Computed values

Within r²SCAN+rVV10, ordered WS₀.₂₅Te₁.₇₅ (P3m1, #156) is found to have a volume per atom of 25 A^3/atom.